With r2SCAN+rVV10, we obtain for IrTaNbO₇ (Pna2₁, #33) a ΔH_f of -2.36 eV per atom.
With r²SCAN, we obtain for GaSi₂ (P3̄m1, #164) a ΔH_f of 0.19 eV per atom.
Calculations on AIS (Fd3̄m, #227) with r²SCAN yield a ΔH_f of -0.53 eV per atom.
Calculations on Li₂FeO₃ (Cmc2₁, #36) with r2SCAN+U yield a ΔH_f of -1.74 eV per atom.